Calculated properties

La2Au4Ag3, (001) film, about 7 Å thick (on the ordered crystal's own axes), with Cu for the outermost Au by LDA → theoretical bandgap energy 0.00 eV
ordered Rb0.5K0.5Cl2 (P-1, #2) by GW (G0W0 from r2SCAN) → theoretical bandgap energy 5.37 eV
ScTaS4 (P2/m), sheet, 1 layer by sX-LDA → theoretical bandgap energy 0.39 eV
Pd3Au3Ga2(10-10) surface (P-62m, #189), 6.1 Å thin film by r2SCAN → theoretical bandgap energy 0.00 eV
Nb2W2Mo3 (C2/m) by HSE06 → theoretical bandgap energy 0.00 eV
MgHg2S3(1 0 0) surface (Cmc21, #36), 6.1 Å thin film by HSE06 → theoretical bandgap energy 2.99 eV
CaPd4Ge2(0 0 1) surface (P42/mnm, #136), 5.8 Å thin film by PBEsol → theoretical bandgap energy 0.00 eV
CaZnIn4(1 1 0) surface (Cmcm, #63), 4.3 Å thin film by HSE06 → theoretical bandgap energy 0.00 eV